First-principles data

Calculations on the reaction SiHBr3* → SiBr3* + H* on Si/Ti-terminated C54-TiSi2(131) (axes a < b < c) with r²SCAN+rVV10//rev-vdW-DF2 (remark: not checked against measurements) yield a ΔE of reaction with adsorbates at infinite separation of -1.38 eV.

With r2SCAN meta-GGA, we obtain for a Ga atom (bonded to 5 O; 3.13 Å from the defect) at interstitial H (charge -1; as H on metal; nearest metals In at 1.8 Å, In at 1.9 Å, Ga at 2.9 Å, Ga at 3.0 Å and Ga at 3.1 Å) in In-Ga-Zn oxide (amorphous, 3:2:1 metal atomic ratio) (remark: such values missed their lab check; a learned potential made the glass; usually not the lowest form at this charge; includes a lasting rearrangement of the glass) a C_Q(⁷¹Ga) of -8.6 MHz and a ηQ of 0.89.

With HSE06 on r²SCAN geometries, we obtain for a Zn atom (bonded to 4 O; 3.65 Å from the defect) at an O vacancy with one H 2.7 Å away (charge -1; as H on metal; the missing O was bonded to 1 In, 1 Ga and 1 Zn; the metals nearest to the vacant site are Ga at 1.6 Å, Zn at 1.7 Å, In at 2.3 Å, Zn at 3.2 Å and Zn at 3.7 Å) in In-Ga-Zn oxide (amorphous, 5:1:6 metal atomic ratio) (remark: such values missed their lab check; a learned potential made the glass; it may ionize in a larger cell; metals trap two of the electrons, and in HSE06 such forms are almost never as stable as charge +1) a ⁶⁷Zn C_Q of -17.0 MHz.

Calculations on C on the Si site adjacent to a substitutional F impurity at the C site in 4H-carborundum (on a hexagonal Si lattice site and a quasi-cubic C lattice site, total spin moment 1 μB in the +2 charge state and 0 μB in the +1 charge state) with HSE06 hybrid DFT (remark: may be a broken-symmetry spin state) yield a mass-weighted displacement ΔQ between charge states +2 and +1 of 3.22 amu^½ Å and a maximum atomic displacement between charge states +2 and +1 of 0.64 Å.

With harmonic transition-state theory on RPBE//rev-vdW-DF2, we obtain for MoO₂I₂* dissociation to MoO₂I* + I* on I/Mo(110) with an initial coverage of 5.3 I atoms/nm² (in-plane cell area 1.12 nm²) (remark: the layer rearranges into a higher form than its reference, and a lower one may exist; no saddle, and the path may rise further; may be too fast, as any rise to the separated fragments isn't counted) a log10(kf/s⁻¹) at 200 °C of 7.1, a log10(kf/s⁻¹) at 300 °C of 8.1, a log10(kf/s⁻¹) at 400 °C of 8.7 and a log10 of the reactive sticking probability at 300 °C, assuming no blocking by the layer of -8.2.

Calculations on Pt(111) with adsorbed CC(O)CHC(O)O with RPBE//rev-vdW-DF2 (remark: the same calculation in rev-vdW-DF2 missed its lab check) yield a formation energy relative to CH₄(g), H₂O(g) and H₂(g) of 9.03 eV.

Calculations on an O atom (bonded to 1 In and 2 Zn; to 1 In, 1 Ga and 2 Zn without the defect; 2.60 Å from the defect) at interstitial H (charge +1; as a hydroxyl; nearest metals Zn at 2.3 Å, Ga at 2.5 Å, Zn at 2.5 Å, In at 2.7 Å and Ga at 2.9 Å) in amorphous In-Ga-Zn oxide (In:Ga:Zn = 2:1:2) with r2SCAN meta-GGA (remark: not checked against measurements; a learned potential made the glass; without the cell's charged background, about 0.2 eV higher per unit of positive charge; with the core hole its sign may differ) yield an O 1s XPS binding energy shift (initial-state approximation) referenced to the mean of all O sites in the defect-free film of -0.10 eV and an initial-state ΔBE(O 1s) vs. the same atom without the defect of -0.42 eV.

With DD-r²SCAN, we obtain for a substitutional B impurity at the Si site adjacent to a substitutional Ti impurity at the Si site in β-trisilicon tetranitride (most favourable atomic arrangement for each defect charge) (remark: the pair may not be bound; not checked against measurements) a (-2/-1) CTL above the VBM of 4.57 eV, a pressure coefficient of the (-1/-2) charge transition level with respect to the valence band edge of 20 meV/GPa and a pressure coefficient of the energy separation from the (-1/-2) level up to the CBM of -6 meV/GPa.

Calculations on the gas-phase complex formed between TaI₅ and (CH₃)₂NNH₂ before protolysis releases HI and leaves Ta(CH₃N(CH₃)NH)I4 (multiplicity: singlet) with ωB97X-D3(BJ) yield a H–I distance (bond formed in the reaction) of 2.83 Å and a Mayer bond order of the new H–I bond made by the reaction of 0.00.

With HSE06 ΔSCF on r²SCAN+rVV10 geometries, we obtain for a C atom (in C7H5CoO2; bonded to H, 2 C and Co; one of 5 alike) of reacted CoCp(CO)2 (inserted into a surface Si-Si bond) on Si(100)-(2×1):F with F–Si–Si–F dimers (at a coverage of 0.85/nm²) (remark: not checked against measurements; other products may be lower) a core-level C 1s binding-energy shift (relative to C bonded to H, 2 C and Co in gaseous CoCp(CO)2) of -0.33 eV.

Calculations on an O atom (bonded to 3 Ga; 3.90 Å from the defect) at interstitial H (charge -1; as H on metal; nearest metals Ga at 1.5 Å, Ga at 2.2 Å, Ga at 2.7 Å, Ga at 2.8 Å and Ga at 2.9 Å) in glassy Ga₂O₃ with r2SCAN meta-GGA (remark: not checked against measurements; a learned potential made the glass; usually not the lowest form at this charge; without the cell's charged background, about 0.2 eV higher per unit of positive charge; with the core hole its sign may differ) yield an O 1s XPS binding energy shift (initial-state approximation) referenced to the mean of all O sites in the defect-free film of -0.14 eV and an initial-state ΔBE(O 1s) vs. the same atom without the defect of -0.13 eV.

With r²SCAN with HSE06 band edges, we obtain for a Si interstitial in ordered Sc₀.₁₂₅Al₀.₈₇₅N (Cm, No. 8) (chemically ordered alloy) (remark: a lower state may be missing; a further charge may be stable) a lowest thermodynamically stable charge state of -2 e.

Calculations on the Ni(CH₂CHCH₂)(CH₂CCH₂)–H bond-breaking step Ni(CH₂CHCH₂)₂* → Ni(CH₂CHCH₂)(CH₂CCH₂)* + H* on Si-terminated NiSi₂(111) with 5.2 CH₂CHCH₂ nm⁻² preadsorbed (in-plane cell area 1.15 nm²) with harmonic transition-state theory on RPBE//rev-vdW-DF2 (remark: the layer has a lower arrangement that the search missed; the surface itself rearranges; the search may have missed a lower arrangement of the layer; may be too fast, as any rise to the separated fragments isn't counted) yield a log10 of the reactive sticking probability at 300 °C, assuming no blocking by the layer of -40.2.

With PW6B95-D3(BJ)//ωB97X-D3(BJ), we obtain for the gas-phase oxidative addition Rh(CH2CHCH2)(CO)2 + HF → RhH(CH2CHCH2)F(CO)2 (remark: the same calculation in ωB97M-V missed its lab check on transition metals' reaction enthalpies; the path may end in a higher isomer of the product) a ΔH of reaction at 298 K of 55.5 kJ mol⁻¹.

With r2SCAN meta-GGA, we obtain for interstitial H near the HfO₂/In-terminated InAs(001) interface (2.1 Å into the InAs from interface 1, the upper cation-terminated (001) face of InAs against HfO2, bonded to 1 As at charge +1, bonded to 1 In at charge -1) (remark: one site in one model; one charge is only metastable; the same calculation in HSE06 missed its lab check) a (+1/0) charge transition level above the VBM of InAs of 0.87 eV, a (+1/-1) charge transition level above the VBM of InAs of 0.77 eV and a (0/-1) charge transition level above the VBM of InAs of 0.66 eV.

With r²SCAN+rVV10, we obtain for a surface Ge atom (bonded to 3 Ge, and to Al of the adsorbate; 0.2 Å below the adsorbate-free surface's top heavy atom; one of 2 alike) beside the adsorbed product of the step AlMe3 → AlMe2* + Me* on bare Ge(100) slab with p(2×2) dimer buckling (at a coverage of 0.78/nm²) (remark: the product may have lower forms) a shortest Ge–Ge bond length of 2.48 Å, a longest Ge–Ge bond length of 2.52 Å and a Ge–Al bond length to the adsorbate of 2.60 Å.

With rev-vdW-DF2//r²SCAN+rVV10, we obtain for the etch step (*O)SiF3 + F(g) → *O• + SiF4(g) (F• breaking the last Si-O back bond, from the Si side; once the site has reacted with 2 HF) on amorphous SiO2 with 4.1 F per nm² (at a site where one Si atom starts bonded to F at 1.56, F at 1.57, F at 1.57, O at 1.60 Å, 1.45 nm² cell) (remark: r2SCAN+rVV10 missed its lab check on barriers; no saddle was found; one patch of a glass that a learned potential made; one site of one small amorphous model; semilocal DFT tends to lower or remove radicals' barriers; the surface is metastable, as it has a lower form) an overall barrier height with desorption, max(Ej − Ei) for state j after state i of 0.37 eV.

Calculations on a surface O atom (bonded to Zn, and to Si of the adsorbate; 1.3 Å above the adsorbate-free surface's top heavy atom) beside the adsorbed product of the step SiH3* → SiH2* + H* (earlier: SiH3(NiPr2) dissociates at its bond to NiPr2) on clean wurtzite ZnO(101̄0) (at a coverage of 0.75/nm²) with r²SCAN on r²SCAN+rVV10 geometries (remark: the product may have lower forms) yield a Bader effective charge of oxygen in the ground state of -1.49 e and a QTAIM charge of O in the presence of the core hole, including the hole's charge of -0.86 e.

With harmonic transition-state theory on r²SCAN+rVV10//rev-vdW-DF2, we obtain for Al(CH₃)₂Cl(ads) → Al(CH₃)₂(ads) + Cl(ads) on Al₃Ta(110) (Al termination, Br precoverage 7.2 nm⁻²) (in-plane cell area 1.4 nm²) (remark: the same calculation in rev-vdW-DF2 missed its lab check on clean surfaces' barriers; the surface itself rearranges; the layer rearranges into a lower form than its reference; the layer has a lower arrangement that the search missed; counts from the reactant's rearranged layer; may include a further rebuilding of the surface; may be too fast, as any rise to the separated fragments isn't counted) a log10(kf/s⁻¹) at 200 °C of 5.6, a log10(kf/s⁻¹) at 300 °C of 6.9 and a log10(kf/s⁻¹) at 400 °C of 7.8.

Calculations on gaseous SF3 (name: sulfur trifluoride) with G0W0@ωB97X-D3(BJ)//ωB97X-D3(BJ) (remark: not checked against measurements) yield a binding energy of occupied level 7, counted from the highest, with levels of like energy grouped of 16.4 eV, a binding energy of occupied level 8, counted from the highest, with levels of like energy grouped of 17.6 eV, a binding energy of occupied level 9, counted from the highest, with levels of like energy grouped of 18.2 eV, a binding energy of occupied level 10, counted from the highest, with levels of like energy grouped of 19.0 eV, a binding energy of occupied level 11, counted from the highest, with levels of like energy grouped of 19.5 eV and a binding energy of occupied level 12, counted from the highest, with levels of like energy grouped of 19.9 eV.

With rev-vdW-DF2, we obtain for CH₃Br(ads) on the mixed Mo–Si termination of tetragonal MoSi₂(110) a shortest adsorbate-to-substrate Br–Mo bond distance of 2.72 Å, an internal C-H bond length of the adsorbate of 1.09 Å and an internal C-Br bond length of the adsorbate of 1.99 Å.

Calculations on a substitutional O impurity at the N site adjacent to a substitutional Si impurity at the B site in hexagonal boron nitride (at the measured lattice, charge -1, spin 1/2, about C1 symmetry, nucleus: B with 3 N at 1.43 to 1.47 Å, 2.87 Å from the atom with the most spin) with DD-PBE0 on HSE06 geometries (remark: this charge is never the stable one) yield a ¹¹B isotropic HFCC of 7.42 MHz, a dipolar hyperfine coupling T of ¹¹B (A∥ = a_iso + 2T) of 0.78 MHz, a ¹¹B quadrupolar coupling constant CQ of 3.66 MHz and a ∫(ρ↑ − ρ↓) dV over the atom's Voronoi cell of 0.005 electrons.

With r2SCAN meta-GGA, we obtain for decohesion at a (0001) layer of tantalum atoms substituting for ruthenium in ruthenium metal (Ru) (P6₃/mmc, No. 194) (Ta areal density 15.79 nm⁻², i.e. 1 per 2D primitive cell, uncharged cell, interlayer spacing 2.13 Å at the cut) (remark: this method missed its lab check; may be of another magnetic state) an E_seg per Ta atom (bulk → relaxed cleavage surface, negative values weaken cohesion) of 0.05 eV and a relative change in relaxed cleavage energy compared with the pristine crystal of 2.2 %.

Calculations on a substitutional Ga impurity at the Al site adjacent to the O self-interstitial in sapphire (aluminium oxide) (charge -1, spin 1/2, about C1 symmetry, nucleus: Al with 6 O at 1.84 to 2.04 Å, 2.73 Å from the atom with the most spin) with DD-PBE0 on HSE06 geometries (remark: this charge is never the stable one; the isotropic part lacks core polarization) yield an isotropic ²⁷Al HFCC of -12.0 MHz and a ²⁷Al anisotropic hyperfine constant b (A∥ = a + 2b) of 0.70 MHz.

Calculations on a C atom (in CH3; bonded to 3 H, and to Pd of the surface) of the adsorbed product of the step AlMe3 → AlMe2* + Me* on clean Pd(111) (at a coverage of 0.95/nm²) with r²SCAN+rVV10 (remark: the product may have lower forms) yield a r(C-H) of 1.09 Å, a C–Pd bond length to the surface of 2.04 Å and a vertical position with respect to the top non-H surface atom prior to adsorption of 2.1 Å.

Calculations on the gas-phase dissociation AsMe2(OtBu) → AsMe(OtBu) + CH3 with r²SCAN-D4//ωB97X-D3(BJ) (remark: not checked against measurements) yield a bond dissociation energy at 0 K of 2.45 eV.

Calculations on the P6₃mc phase of InN with 1.39% of its indium atoms replaced by tin (4.5×10²⁰ cm⁻³) (periodic dopants in the neutral charge state, lattice vectors of the r2SCAN-relaxed undoped host, spin-orbit effects omitted) with TASK on r²SCAN geometries (remark: the same calculation in HSE06 missed its lab check) yield a calculated shift in band-gap energy when the undoped host is given as many electrons, balanced by a uniform positive background charge of -0.024 eV, an optical gap widening in a charged cell of the undoped host with as many extra electrons and a uniform positive background of 1.263 eV, an optical mass m_opt with the donors replaced by host atoms and jellium at the same free-electron count of 0.307 m0 and a bare plasma energy of the jellium-doped host at the same electron density of 1.41 eV.

With HISS, we obtain for interstitial H in amorphous In2O3 (in cells of 150 atoms) (site-averaged, Fermi level at the conduction band minimum (n-type limit), ½H₂ reference) (remark: a learned potential made the glass; not checked against measurements) an E_form, charge state +1 of -1.00 eV and a DFE in charge state -1 (hydride only in charge state -1) of 1.38 eV.

Calculations on the reaction Hf(CH3O)(MeCp)2(NH3)* → Hf(CH3O)(MeCp)2* + NH3* on Hf/N-terminated HfN(100) with harmonic transition-state theory on r²SCAN+rVV10//rev-vdW-DF2 (remark: the same calculation in rev-vdW-DF2 missed its lab check on barriers) yield a log10(kf/s⁻¹) at 200 °C of 0.2, a log10(kf/s⁻¹) at 300 °C of 2.4, a log10(kf/s⁻¹) at 400 °C of 3.9 and a log10(k_rev/s⁻¹) at 300 °C, per site at unit coverages of -4.2.

With r²SCAN+rVV10//rev-vdW-DF2, we obtain for the reaction Al(CH2CHCH2)(C2H5)2* → Al(C2H5)2* + CH2CHCH2* on Al-terminated Ni2Al3(10-11) (remark: this method puts whole depositions too far uphill) a ΔE of reaction with adsorbates at infinite separation of -0.43 eV.

Calculations on a surface Hf atom (bonded to 6 O, and to O of the adsorbate; 1.3 Å below the adsorbate-free surface's top heavy atom) beside reacted SiMe3(OH) (split into C3H9OSi (on Hf) and H (on O)) on clean monoclinic HfO₂(1̄11) slab (at a coverage of 0.76/nm²) with r²SCAN ΔSCF on r²SCAN+rVV10 geometries (remark: its lab check passed, but had no case like this; other products may be lower; less sure for a transition metal in a compound) yield a Hf 4f7/2 binding energy shift relative to the substrate peak of -0.26 eV, an initial-state term of ΔEB(Hf 4f7/2) relative to the substrate line of -0.38 eV and a relaxation contribution to the Hf 4f7/2 chemical shift with respect to the substrate peak of 0.12 eV.

Calculations on an O atom (bonded to 3 In and 1 Ga; 3.48 Å from the defect) at an O vacancy (charge 0; the missing O was bonded to 3 In; nearest metals In at 1.6 Å, In at 1.8 Å, In at 2.3 Å, Ga at 3.6 Å and In at 3.8 Å) in amorphous indium gallium oxide with an atomic In:Ga ratio of 3:1 with r2SCAN meta-GGA (remark: such values missed their lab check; a learned potential made the glass) yield a NQCC C_Q for ¹⁷O of 2.78 MHz and a ηQ of 0.74.